formula & space group & system & method & remark & result \\
\hline
Y2Ni3Si5 & Ibam & r2SCAN structure, axes c < a < b & PBEsol & - & ρ₀λ product along a (constant mean free path approximation) 35.7 ×10⁻¹⁶ Ω m²; (ρ₀λ)_b, constant mean free path 22.3 ×10⁻¹⁶ Ω m²; ρ₀λ product along c (constant mean free path approximation) 20.0 ×10⁻¹⁶ Ω m²; resistivity × mean free path (constant MFP, based on direction-averaged conductivity) 24.4 ×10⁻¹⁶ Ω m² \\
Heusler InNi$_2$Mg & Fm$\bar{3}$m & - & RPBE & not checked against measurements & product of bulk resistivity and electron mean free path, ρ₀λ, for constant mean free path 7.89 ×10⁻¹⁶ Ω m² \\
hexagonal In$_3$Lu$_5$ & P6$_3$/mcm & cell and coordinates from the r²SCAN meta-GGA & PBEsol & a lower, magnetic state may exist & ρ₀λ product along a (constant mean free path approximation) 27.4 ×10⁻¹⁶ Ω m²; ρ₀λ product along c (constant mean free path approximation) 22.0 ×10⁻¹⁶ Ω m²; resistivity × mean free path (constant MFP, based on direction-averaged conductivity) 25.3 ×10⁻¹⁶ Ω m² \\
Ca2Ni12As7 & P-6 & r2SCAN structure & PBEsol & - & ρ₀λ product along a (constant mean free path approximation) 28.2 ×10⁻¹⁶ Ω m²; ρ₀λ product along c (constant mean free path approximation) 10.1 ×10⁻¹⁶ Ω m²; resistivity × mean free path (constant MFP, based on direction-averaged conductivity) 17.6 ×10⁻¹⁶ Ω m² \\
MnP-type IrSi & Pnma & after r2SCAN structural relaxation, unit cell with b < a < c & r²SCAN + SOC & the lattice has imaginary phonons at 295 K in one or more functionals & ρ₀λ product along a (constant mean free path approximation) 66.5 ×10⁻¹⁶ Ω m²; (ρ₀λ)_b, constant mean free path 8.34 ×10⁻¹⁶ Ω m²; ρ₀λ product along c (constant mean free path approximation) 26.4 ×10⁻¹⁶ Ω m²; resistivity × mean free path (constant MFP, based on direction-averaged conductivity) 17.3 ×10⁻¹⁶ Ω m² \\
LaPtIn & P-62m & r2SCAN structure & PBEsol & - & ρ₀λ product along a (constant mean free path approximation) 23.6 ×10⁻¹⁶ Ω m²; ρ₀λ product along c (constant mean free path approximation) 13.6 ×10⁻¹⁶ Ω m²; resistivity × mean free path (constant MFP, based on direction-averaged conductivity) 19.0 ×10⁻¹⁶ Ω m² \\
tetragonal Sn$_2$Mg$_2$Ba & P4/nmm & cell and coordinates from the r²SCAN meta-GGA & r2SCAN & - & ρ₀λ product along a (constant mean free path approximation) 34.2 ×10⁻¹⁶ Ω m²; ρ₀λ product along c (constant mean free path approximation) 543 ×10⁻¹⁶ Ω m²; resistivity × mean free path (constant MFP, based on direction-averaged conductivity) 49.8 ×10⁻¹⁶ Ω m² \\
orthorhombic InAu$_3$ & Pmmn & r²SCAN meta-GGA geometry, axes labelled b, c, a from longest to shortest & HSE06 & - & ρ₀λ product along a (constant mean free path approximation) 8.49 ×10⁻¹⁶ Ω m²; (ρ₀λ)_b, constant mean free path 9.29 ×10⁻¹⁶ Ω m²; ρ₀λ product along c (constant mean free path approximation) 10.7 ×10⁻¹⁶ Ω m²; resistivity × mean free path (constant MFP, based on direction-averaged conductivity) 9.40 ×10⁻¹⁶ Ω m² \\
ψ-In$_2$Au$_3$ & - & cell and coordinates from the r²SCAN meta-GGA & HSE06 & the lattice has imaginary phonons at 295 K in one or more functionals & ρ₀λ product along a (constant mean free path approximation) 12.1 ×10⁻¹⁶ Ω m²; ρ₀λ product along c (constant mean free path approximation) 16.3 ×10⁻¹⁶ Ω m²; resistivity × mean free path (constant MFP, based on direction-averaged conductivity) 13.3 ×10⁻¹⁶ Ω m² \\
Mg3Au & P63/mmc & r2SCAN structure & LAK & - & ρ₀λ product along a (constant mean free path approximation) 13.0 ×10⁻¹⁶ Ω m²; ρ₀λ product along c (constant mean free path approximation) 19.4 ×10⁻¹⁶ Ω m²; resistivity × mean free path (constant MFP, based on direction-averaged conductivity) 14.6 ×10⁻¹⁶ Ω m² \\
Ti6Ge5 & Ibam & r2SCAN structure, axes c < a < b & LAK & - & ρ₀λ product along a (constant mean free path approximation) 24.3 ×10⁻¹⁶ Ω m²; (ρ₀λ)_b, constant mean free path 42.0 ×10⁻¹⁶ Ω m²; ρ₀λ product along c (constant mean free path approximation) 14.0 ×10⁻¹⁶ Ω m²; resistivity × mean free path (constant MFP, based on direction-averaged conductivity) 22.0 ×10⁻¹⁶ Ω m² \\
BaPb3-type Al$_3$Y & - & cell and coordinates from the r²SCAN meta-GGA & PBEsol & - & ρ₀λ product along a (constant mean free path approximation) 19.3 ×10⁻¹⁶ Ω m²; ρ₀λ product along c (constant mean free path approximation) 18.0 ×10⁻¹⁶ Ω m²; resistivity × mean free path (constant MFP, based on direction-averaged conductivity) 18.9 ×10⁻¹⁶ Ω m² \\